{"compound": "CaCd2P2", "space_group": "P-3m1", "system": "bands: hse06, direction: fastest, kelvin: 600, field: 100, length: 50, height: 0.9", "method": "ensemble Monte Carlo (on r2SCAN's valleys corrected by HSE06, with an input set by hand)", "remark": "with an input chosen by hand", "peak electron drift velocity at 600 K [10⁷ cm/s]": 1.057, "applied field at 600 K needed to bring electrons to 90% of their highest drift velocity [kV/cm]": 44, "relative decrease in electron velocity between the peak-velocity field and twice that field at 600 K [%]": 15, "electron drift velocity at 100 kV/cm and 600 K [10⁷ cm/s]": 1.00, "electron ⟨E⟩ at 100 kV/cm, 600 K [eV]": 0.365, "average electron velocity over the first 50 nm at 100 kV/cm and 600 K [10⁷ cm/s]": 1.35}
{"compound": "Li2HgGeO4", "space_group": "Pmn21", "system": "bands: hse06, direction: fastest, kelvin: 600, field: 100, length: 50", "method": "ensemble Monte Carlo (on r2SCAN's valleys corrected by HSE06)", "peak electron drift velocity at 600 K [10⁷ cm/s]": 1.71, "applied field at 600 K needed to bring electrons to 90% of their highest drift velocity [kV/cm]": 390, "electron peak-velocity field at 600 K [kV/cm]": 540, "relative decrease in electron velocity between the peak-velocity field and twice that field at 600 K [%]": 27, "electron drift velocity at 100 kV/cm and 600 K [10⁷ cm/s]": 0.50, "electron ⟨E⟩ at 100 kV/cm, 600 K [eV]": 0.089}